tetragonal TiTa3Mo4 (P4/mmm), zirconium dopant on a tantalum site (Zr_Ta) (site 2 of 3), 1 in 12
functional: r2SCAN+SOC
remark: doubtful: it includes the strain energy of another functional's geometry
substitution energy: 0.80 eV

Pd6ZnBi (P4/mmm), Pb substituting for Bi, 1 in 4
functional: optB88-vdW
remark: doubtful: it includes the strain energy of another functional's geometry
substitution energy: -0.06 eV

monoclinic GeBi4S7 (Cm), arsenic dopant on a bismuth site (As_Bi) (site 2 of 4), 1 in 12
functional: SevenNet-0 (machine-learned potential)
remark: doubtful: it includes the strain energy of another functional's geometry
substitution energy: 0.39 eV

tetragonal Ti2SiSb3 (P-4m2), bismuth dopant on an antimony site (Bi_Sb) (9-fold site), 1 in 12
functional: PET-OMat-S (machine-learned potential)
substitution energy: 0.52 eV

hexagonal Y10Ga3Bi3 (P-62m), lutetium dopant on an yttrium site (Lu_Y) (next to 3 Bi, 2 Ga and 10 Y), 1 in 20
functional: DFT (PBEsol)
substitution energy: 0.25 eV

D024 TiPd3, antimony dopant on a palladium site (Sb_Pd) (site 2 of 2), 1 in 36
functional: rMS-RPBEl
remark: doubtful: it includes the strain energy of another functional's geometry
substitution energy: 1.27 eV

RbYIn2Cl6 (R3), Br substituting for Cl (site 2 of 2), 1 in 24
functional: DFT (PBEsol)
substitution energy: 0.36 eV

monoclinic Pt5PdSe12 (C2/m), bromine dopant on a selenium site (Br_Se) (site 4 of 4), 1 in 24
functional: PET-OMat-S (machine-learned potential)
remark: doubtful: it includes the strain energy of another functional's geometry
substitution energy: 0.20 eV

rhombohedral MnGa (R-3m), mercury dopant on a gallium site (Hg_Ga) (site 2 of 3), 1 in 13
functional: DFT (r2SCAN)
substitution energy: 0.85 eV

hexagonal Ti2Sn (P6_3/mmc), antimony dopant on a tin site (Sb_Sn), 1 in 12
functional: DFT (PBEsol)
substitution energy: -0.12 eV

orthorhombic NaCuZrS3 (Cmcm), silver dopant on a copper site (Ag_Cu), 1 in 6
functional: hybrid DFT (HSE06)
substitution energy: 1.05 eV

monoclinic TaW4Mo (P2_1/m), titanium dopant on a tantalum site (Ti_Ta), 1 in 4
functional: r2SCAN+SOC
remark: doubtful: it includes the strain energy of another functional's geometry
substitution energy: 0.02 eV

monoclinic Ta2Nb4C3 (Cm), molybdenum dopant on a niobium site (Mo_Nb) (site 4 of 4), 1 in 12
functional: MS0
remark: doubtful: it includes the strain energy of another functional's geometry
substitution energy: 0.68 eV

tetragonal Ti2Ni2Cu2InAl (P-4m2), tungsten dopant on a titanium site (W_Ti) (14-fold site), 1 in 8
functional: DFT (PBEsol)
substitution energy: 1.91 eV

monoclinic In6GaP5As2 (Cm), antimony dopant on an arsenic site (Sb_As) (site 1 of 2), 1 in 6
functional: PET-OMat-S+D3(BJ) (machine-learned potential)
substitution energy: 0.59 eV

tetragonal RuPt2NiAl4 (I4/mmm), cobalt dopant on a nickel site (Co_Ni), 1 in 4
functional: DFT (r2SCAN)
substitution energy: 0.33 eV